The initial uptake of pentakis(dimethylamido)tantalum after the inhibitor acetylacetone (enol) (100 Pa; a layer with a one-molecule gap in each cell wherever it stays) on bare Ru(0001) versus amorphous SiO2 with 4.1 OH per nm² (precursor at 10 Pa) was studied in transition-state theory on r2SCAN+rVV10 (no better than guessing on published processes) (remark: this method missed its lab check on sticking probabilities; first steps on ideal surfaces, not a film's selectivity; one patch of a glass that a learned potential made; the slab has a lower form; this approach missed its lab check on selectivity), where its log10 of the relative uptake rate on Ru(0001) versus SiO₂ at 150 °C equals -2.4, its log10 of the relative uptake rate on Ru(0001) versus SiO₂ at 250 °C equals -4.0 and its log10 of the relative uptake rate on Ru(0001) versus SiO₂ at 350 °C equals -5.0.